Simulation summary

Crystal  Symmetry  Case  Method  Remark  Result
double perovskite Ba₂O₆SbSm  -  -  PET-OMat corrected by r2SCAN, by classical dynamics  an upper limit  log10 of the O tracer diffusion coefficient (or its upper bound) at 1200 K with 2% O vacancies, from MD with a DFT-corrected potential -6.75 cm²/s; logarithm of the oxygen ion conductivity (or its upper limit) at 1200 K with 2% vacancies on the oxygen sublattice -1.98 log₁₀ of S/cm
Y6WO12  R-3  -  PET-MAD corrected by r2SCAN, by classical dynamics  an upper limit  log10 of the O tracer diffusion coefficient (or its upper bound) at 1200 K with 2% O vacancies, from MD with a DFT-corrected potential -7.12 cm²/s; logarithm of the oxygen ion conductivity (or its upper limit) at 1200 K with 2% vacancies on the oxygen sublattice -2.17 log₁₀ of S/cm
CoNbO₄  No. 12  -  PET-MAD corrected by r2SCAN+U, by classical dynamics  an upper limit  log10 of the O tracer diffusion coefficient (or its upper bound) at 1200 K with 2% O vacancies, from MD with a DFT-corrected potential -8.33 cm²/s; logarithm of the oxygen ion conductivity (or its upper limit) at 1200 K with 2% vacancies on the oxygen sublattice -2.80 log₁₀ of S/cm
lanthanum orthotantalate (LaTaO₄)  No. 15  element: O, temperature: 1200, vacancies: 2  PET-MAD corrected by r2SCAN, by classical dynamics  -  log10 of the O tracer diffusion coefficient (or its upper bound) at 1200 K with 2% O vacancies, from MD with a DFT-corrected potential -6.74 cm²/s; logarithm of the oxygen ion conductivity (or its upper limit) at 1200 K with 2% vacancies on the oxygen sublattice -1.35 log₁₀ of S/cm; Ea for O diffusion (2% O-site vacancies, DFT-corrected MLIP-MD) 0.47 eV
CdGe2O5  P-1  -  PET-MAD corrected by r2SCAN, by classical dynamics  an upper limit  log10 of the O tracer diffusion coefficient (or its upper bound) at 1200 K with 2% O vacancies, from MD with a DFT-corrected potential -7.91 cm²/s; logarithm of the oxygen ion conductivity (or its upper limit) at 1200 K with 2% vacancies on the oxygen sublattice -2.40 log₁₀ of S/cm
La₂NiO₆Zn  No. 148  element: O, temperature: 1200, vacancies: 2  PET-MAD corrected by r2SCAN+U, by classical dynamics  an upper limit  log10 of the O tracer diffusion coefficient (or its upper bound) at 1200 K with 2% O vacancies, from MD with a DFT-corrected potential -7.34 cm²/s; logarithm of the oxygen ion conductivity (or its upper limit) at 1200 K with 2% vacancies on the oxygen sublattice -1.86 log₁₀ of S/cm
Bi₃LaO₆  No. 13  element: O, temperature: 1200, vacancies: 2  PET-MAD corrected by r2SCAN, by classical dynamics  -  log10 of the O tracer diffusion coefficient (or its upper bound) at 1200 K with 2% O vacancies, from MD with a DFT-corrected potential -5.08 cm²/s; logarithm of the oxygen ion conductivity (or its upper limit) at 1200 K with 2% vacancies on the oxygen sublattice 0.34 log₁₀ of S/cm; Ea for O diffusion (2% O-site vacancies, DFT-corrected MLIP-MD) 0.46 eV
cadmium monouranate (CdUO₄)  No. 65  element: O, temperature: 1200, vacancies: 2  PET-OMat corrected by r2SCAN, by classical dynamics  -  log10 of the O tracer diffusion coefficient (or its upper bound) at 1200 K with 2% O vacancies, from MD with a DFT-corrected potential -6.97 cm²/s; logarithm of the oxygen ion conductivity (or its upper limit) at 1200 K with 2% vacancies on the oxygen sublattice -1.67 log₁₀ of S/cm; Ea for O diffusion (2% O-site vacancies, DFT-corrected MLIP-MD) 0.76 eV